beta-Si3N4 (space group P63/m), Cr on Si's site by HSE06 hybrid DFT (remark: this method missed its lab check on levels) → ZPL energy for electron capture by the 0 charge state 3.22 eV, reorganisation energy λ for electron capture by a centre of charge 0 0.88 eV, average phonon energy for electron capture in charge state 0 110 meV, lower-bound estimate of the Huang–Rhys parameter S for electron trapping in charge state 0 8.0, classical activation energy for non-radiative electron capture by a centre of charge 0 1.56 eV, emission maximum assuming radiative electron capture by a center of charge 0 2.34 eV
ligand exchange in water ([Zn(CH2N5)(H2O)5]⁺ + CH2N5⁻ ⇄ [Zn(CH2N5)2(H2O)4] + H2O), ligand, in any protonation state: 5-aminotetrazolate by LC-ωPBE-D3(BJ)/SMD//B3LYP-D4 with no outer waters (remark: the same calculation in ωB97M-V/SMD missed its lab check; the method's mean absolute error on like measurements is 8.8 log units) → base-10 logarithm of the binding constant K at 25 °C 5.4
amorphous mixed oxide of indium, gallium and zinc in the atomic proportions 2:3:1, Ga atom (bonded to 4 O; 3.69 Å from the defect) at an O vacancy holding one H (charge +1; as H on metal; the missing O was bonded to 1 In and 2 Ga; nearest metals Ga at 1.8 Å, In at 2.2 Å, Ga at 2.9 Å, Ga at 3.4 Å and Ga at 3.6 Å) by LAK on r2SCAN geometries (remark: such values missed their lab check; a learned potential made the glass; includes a lasting rearrangement of the glass) → NQCC C_Q for Ga-71 -25.7 MHz
free-standing HfO2 slab (parent phase: monoclinic P21/c, orientation: (011), cation layers: 8), H2O coverage of 3 per 37 Å² on each side by r2SCAN+rVV10 (remark: this method missed its lab check) → surface energy γ (mean of both faces, relative to the crystal and free H2O at 0 K) -0.2 J/m², adsorption energy per H2O relative to the bare film (negative if favorable) -1.680 eV
reaction of H3PO4 with the hafnium silicate model compound Hf(OH)3-OSi(OH)3 to break the Hf–O bond under aqueous conditions, extra explicit waters: 3, etchant: 1 M, path: new group binds to the metal first by ωB97M-V/SMD//B3LYP-D4 (remark: this method missed its lab check; the metal has fewer neighbors than in many solids, so may react far more easily than its film; the metal may hold too few waters; ωB97M-V's barriers on metals are below measured ones; forms with a further bridge, which can be much lower, were left out) → Gibbs free energy of activation ΔG‡ at 25 °C for the greatest climb from the reactants or any previously reached minimum (whether or not on the path) 59.0 kJ/mol, per-bond log10 TST rate (rate in s⁻¹) for 1 M etchant at T = 25 °C 2.4
a single Ru adatom on Ru(10-10) by transition-state theory on RPBE with PBEsol's prefactor (remark: the same calculation in r2SCAN+rVV10 missed its lab check on barriers; the program warned about an electronic state; functionals disagree on its spin; the slab's magnetism may be an artefact; the prefactor is assumed, and may be tenfold off) → adatom-surface atom exchange rate per path at 25 °C 3.8e-16 s⁻¹, adatom-surface atom exchange rate per path at 100 °C 1.9e-10 s⁻¹, adatom-surface atom exchange rate per path at 250 °C 0.00058 s⁻¹, adatom-surface atom exchange rate per path at 400 °C 2.3 s⁻¹
N_Se in free-standing monolayer Janus 2H-MoSSe by HSE06 hybrid DFT (remark: such values missed their lab check) → ε(0/1+) − E_v -0.04 eV, E_c − ε(0/1+) 2.15 eV, charge-state transition energy E(+1/0) on the absolute vacuum scale -6.11 eV, ε(1−/0) − E_v 1.00 eV, E_c − ε(1−/0) 1.10 eV, charge-state transition energy E(0/-1) on the absolute vacuum scale -5.07 eV
gas-phase reaction [In(NEtMe)3]2 → 2 In(NEtMe)3 by a collision-limit estimate on ωB97M(2)//PBE0-D3(BJ) (remark: not checked against measurements) → log10 of the upper limit to the high-pressure-limit rate constant (s⁻¹) at 200 °C 0.7, log10 of the upper limit to the high-pressure-limit rate constant (s⁻¹) at 300 °C 4.4, log10 of the upper limit to the high-pressure-limit rate constant (s⁻¹) at 400 °C 7.0
a-SiO2 slab with 4.1 surface OH per nm², reaction [C4H12NSi]* + Ru(PhEt)(Et-chd) → [C4H12NSi]Ru(PhEt)* + Et-chd (Ru(PhEt)(Et-chd) = (1-ethyl-1,4-cyclohexadiene)(ethylbenzene)ruthenium) at a full inhibitor layer of bis(dimethylamino)dimethylsilane (bound by SiMe2(NMe2)2 + H* → SiC4H12N* + C2H7N; 2.1 per nm²), less one molecule per cell,, lateral cell area: 1.45 nm² by optB88-vdW//r2SCAN+rVV10 (remark: not checked against measurements; a spectator ligand has slipped on or left its metal; from a constrained structure, not a true saddle; one patch of a glass that a learned potential made; the reference layer relaxed to a lower form; the slab has a lower form; the true top may be higher) → transition-state energy relative to the separated reactants 2.21 eV, activation barrier from the adsorbed state 3.64 eV
Hf2Zn (space group I4/mmm, tetragonal) by r2SCAN+rVV10//rev-vdW-DF2 (remark: not checked against measurements) → formation energy from the elements -0.2 eV/atom
α-Al2O3 (space group R-3c), Ga on Al's site, charge +1, spin 1/2, about C1 symmetry, nucleus: O with 3 Al at 1.85 to 2.03 Å, with the most spin by DD-PBE0 on HSE06 geometries → isotropic ¹⁷O hyperfine constant A_iso -55.6 MHz, ¹⁷O dipolar hyperfine coupling T (A∥ = a_iso + 2T) -102 MHz, ¹⁷O nuclear quadrupole coupling e²Qq/h -11.3 MHz, atomic spin population (Voronoi partitioning) 0.641 electrons
Si(100)-2×1:H, with a single H on every dimer atom, (cyclopentadienyl)trimethoxohafnium adsorbed, lateral cell area 1.18 nm², under 10 Pa of gas by transition-state theory on rev-vdW-DF2//r2SCAN+rVV10 (remark: not checked against measurements) → log10(equilibrium coverage) of the molecularly adsorbed species at 250 °C, as a fraction of sites and with reactions neglected -11.2
reaction Si2Cl6* → 2 SiCl3* on Si-terminated NbSi2(10-12) precovered with 3.9 CH3O per nm², simulation cell of 1.53 nm² in the surface plane by optB88-vdW//rev-vdW-DF2 (remark: the same calculation in rev-vdW-DF2 missed its lab check on clean surfaces' barriers; the surface itself rearranges; the layer rearranges into a higher form than its reference, and a lower one may exist; only an estimate, as no saddle converged) → transition-state level on the energy profile, with the gas-phase reactant as zero -0.16 eV
production of CF3⁻ plus TaF4 by dissociative attachment of a free electron to vapor-phase Ta(CF3)F4 by ωB97M-V//ωB97X-D3(BJ) (remark: not checked against measurements) → thermodynamic energy threshold E_thr at 0 K 0.93 eV
Σ59 (7-13)[11-2] symmetric tilt grain boundary in diamond-cubic C by r2SCAN meta-GGA (remark: not checked against measurements) → separation energy per unit area with respect to the crystal's relaxed free surfaces 5.77 J/m², bulk work of separation W_sep for the same planes as the GB 10.30 J/m²
Al(Me-amd)I2* → AlI2* + Me-amd* on Al/Co-terminated CoAl(110), Me-amd: N,N'-dimethylacetamidinate by rev-vdW-DF2 (remark: this method missed its lab check; close to its periodic image, so may depend on the cell's size; only an estimate, as no saddle converged; further bonds break past the saddle) → transition-state level on the energy profile, with the gas-phase reactant as zero -0.87 eV
an intermediate of the gas-phase oxidative addition Ni(CO)3 + HI → NiHI(CO)3, singlet, with both the old and the new bonds by ωB97M-V//ωB97X-D3(BJ) (remark: not checked against measurements) → enthalpy at 298 K with respect to the infinitely separated reactants -20.8 kJ/mol
non-crystalline SiO2 with 1 mol of OH per 6 mol of Si (simulation cell Si36O75H6), one He atom by PBE0-D3(BJ) on r2SCAN+rVV10 geometries (remark: not checked against measurements; the glass is a bond-switching model) → incorporation energy at the lowest-energy site (relative to the isolated gas species, negative if bound, median of 5 supercells) -0.05 eV
amorphous mixed oxide of indium, gallium and zinc in the atomic proportions 1:2:1, O atom (bonded to 2 Ga and 1 Zn; 2.52 Å from the defect) at interstitial H (charge -1; as H on metal; nearest metals Ga at 1.6 Å, Zn at 2.1 Å, Ga at 2.7 Å, Ga at 3.1 Å and Ga at 3.2 Å) by r2SCAN meta-GGA (remark: such values missed their lab check; a learned potential made the glass; usually not the lowest form at this charge; includes a lasting rearrangement of the glass) → ¹⁷O QCC (C_Q) 5.10 MHz, electric-field-gradient (EFG) asymmetry η 0.46
an isolated pair of neutral S and Se atoms, lowest electronic state found, positive if the Se end is positive by scalar-relativistic r2SCAN → dipole moment at R = 1.8 Å 0.44 D, dipole moment at R = 2 Å 0.57 D
otherwise H-covered 4H-SiC(0001) with bilayer steps, reaction C2H5* → H* + C2H4(g) (β-hydride elimination; the group's β H atom goes to the C atom that bore the alkyl) at two neighbouring atoms of a step's edge (C-C2H5 and C-H), 2.62 nm² cell by transition-state theory on RPBE//r2SCAN+rVV10 (remark: not checked against measurements; a lower path may exist) → base-10 logarithm of the barrier-crossing rate constant in s⁻¹ at 1100 °C 3.3, base-10 logarithm of the barrier-crossing rate constant in s⁻¹ at 1350 °C 5.1, base-10 logarithm of the barrier-crossing rate constant in s⁻¹ at 1600 °C 6.4
clean Mo(110), surface Mo atom (bonded to H and 10 Mo, and to 2 C of the adsorbate; 0.1 Å above the adsorbate-free surface's top heavy atom) beside the adsorbed product of the step ZnEt2 → ZnEt* + Et*, surface coverage 0.89 nm⁻² by r2SCAN on r2SCAN+rVV10 geometries (remark: the product may have lower forms) → initial-state Bader charge of Mo (no core hole) 0.25 e, q_Bader(Mo) with the core hole (hole charge included) -0.20 e
free pair of neutral neon and zinc atoms, most stable electronic state found, E = 0 for the dissociated atoms by scalar-relativistic ωB97M-V (remark: not checked against measurements) → interaction energy at a separation of 1 Å 48.20 eV, interaction energy at a separation of 1.1 Å 29.52 eV, interaction energy at a separation of 1.2 Å 18.37 eV, interaction energy at a separation of 1.3 Å 11.69 eV, interaction energy at a separation of 1.4 Å 7.633 eV, interaction energy at a separation of 1.5 Å 5.124 eV
Mo3Si(110) slab with one Br atom substituted at the Mo site 1.5 Å below its Si-terminated surface, off-site relaxation of Br by RPBE on rescaled rev-vdW-DF2 geometries (remark: the same calculation in rev-vdW-DF2 missed its lab check on pure metals; metastable, as the impurity lies lower away from the site) → substitution energy of Br for Mo (Br referenced to gas-phase HBr minus ½ H2, Mo to solid Mo) 2.39 eV, segregation energy E_seg with respect to the same type of site at a depth of 4.1 Å (negative if this site is favoured) -2.82 eV